Computed values

Calculations on the Ru adatom on pseudomorphic 2 ML W/Mo(110) with transition-state theory on RPBE with r2SCAN+rVV10's prefactor (remark: not checked against measurements; the added element's arrangement is assumed) yield a rate per path of hopping in the easiest direction (25 °C) of 0.032 s⁻¹, a rate per path of hopping in the easiest direction (100 °C) of 18 s⁻¹, a rate per path of hopping in the easiest direction (250 °C) of 26000 s⁻¹ and a rate per path of hopping in the easiest direction (400 °C) of 1.5e+06 s⁻¹.
With transition-state theory on r2SCAN+rVV10, we obtain for an isolated Co adatom on Cu(100) whose top layer contains Sn at a fraction of 1/4 (remark: not checked against measurements; the adatom is metastable, as it's lower once it enters or rearranges the surface; the added element's arrangement is assumed) a rate per path of hopping in the easiest direction (25 °C) of 1700 s⁻¹, a rate per path of hopping in the easiest direction (100 °C) of 130000 s⁻¹, a rate per path of hopping in the easiest direction (250 °C) of 2e+07 s⁻¹ and a rate per path of hopping in the easiest direction (400 °C) of 3.1e+08 s⁻¹.
Calculations on a single adatom of Co on the Ru(0001) substrate capped with one pseudomorphic Au layer with transition-state theory on RPBE with r2SCAN+rVV10's prefactor (remark: not checked against measurements; the added element's arrangement is assumed) yield a rate per path of hopping in the easiest direction (25 °C) of 3.2e+10 s⁻¹ and a rate per path of hopping in the easiest direction (100 °C) of 7.6e+10 s⁻¹.
Calculations on a single Cu adatom on Co(0001) with a quarter monolayer of N with transition-state theory on RPBE (remark: not checked against measurements; the added element's arrangement is assumed) yield a rate per path of hopping in the easiest direction (25 °C) of 3.6e+10 s⁻¹ and a rate per path of hopping in the easiest direction (100 °C) of 8.9e+10 s⁻¹.
With transition-state theory on r2SCAN+rVV10 with PBEsol's prefactor, we obtain for a single adatom of W on the Ta(110) substrate capped with one pseudomorphic Ti layer (remark: not checked against measurements; the program warned about an electronic state; the added element's arrangement is assumed) a rate per path of hopping in the easiest direction (25 °C) of 120000 s⁻¹, a rate per path of hopping in the easiest direction (100 °C) of 3.7e+06 s⁻¹, a rate per path of hopping in the easiest direction (250 °C) of 2e+08 s⁻¹ and a rate per path of hopping in the easiest direction (400 °C) of 1.8e+09 s⁻¹.
Calculations on a single adatom of Mo on the W(110) substrate capped with one pseudomorphic Ta layer with transition-state theory on PBEsol with r2SCAN+rVV10's prefactor (remark: not checked against measurements; the added element's arrangement is assumed) yield a rate per path of hopping in the easiest direction (25 °C) of 4000 s⁻¹, a rate per path of hopping in the easiest direction (100 °C) of 230000 s⁻¹, a rate per path of hopping in the easiest direction (250 °C) of 2.3e+07 s⁻¹ and a rate per path of hopping in the easiest direction (400 °C) of 2.9e+08 s⁻¹.
Calculations on a single Ru adatom on two layers of pseudomorphic Ru on Ir(111) with transition-state theory on PBEsol with r2SCAN+rVV10's prefactor (remark: not checked against measurements; the added element's arrangement is assumed) yield a rate per path of hopping in the easiest direction (25 °C) of 72 s⁻¹, a rate per path of hopping in the easiest direction (100 °C) of 11000 s⁻¹, a rate per path of hopping in the easiest direction (250 °C) of 3.2e+06 s⁻¹ and a rate per path of hopping in the easiest direction (400 °C) of 7.6e+07 s⁻¹.
Calculations on a single Si adatom on TiN(111), with a full layer of O in the places of the next N with transition-state theory on r2SCAN+rVV10 (remark: this method missed its lab check on barriers; an idealized termination) yield a rate per path of hopping in the easiest direction (25 °C) of 1.7e+08 s⁻¹, a rate per path of hopping in the easiest direction (100 °C) of 1.4e+09 s⁻¹, a rate per path of hopping in the easiest direction (250 °C) of 1.5e+10 s⁻¹ and a rate per path of hopping in the easiest direction (400 °C) of 5.8e+10 s⁻¹.
Calculations on Ru/NiAl(110) (single adatom, bare surface) with transition-state theory on r2SCAN+rVV10 (remark: this method missed its lab check on barriers) yield a rate per path of hopping in the easiest direction (25 °C) of 71 s⁻¹, a rate per path of hopping in the easiest direction (100 °C) of 9900 s⁻¹, a rate per path of hopping in the easiest direction (250 °C) of 2.8e+06 s⁻¹ and a rate per path of hopping in the easiest direction (400 °C) of 6.3e+07 s⁻¹.